Computed values

initially unpassivated 4H-SiC(11$\bar{2}$0) with 0.9 nm⁻² adsorbed S, removal of one surface atom as SiS(g), 1.07 nm² surface cell by r²SCAN+rVV10 (remark: not checked against measurements; an upper bound) => removal energy (at the easiest site found, with any ligands taken from the surface) 5.28 eV
O-covered InP(110) at a coverage of 4.1 O atoms/nm², starting from the clean surface, removal of one surface atom as In(g), 1.47 nm² surface cell by HSE06//r²SCAN+rVV10 (remark: not checked against measurements; a rebuilt layer, which a real surface needn't reach; an upper bound) => removal energy (at the easiest site found, with any ligands taken from the surface) 3.02 eV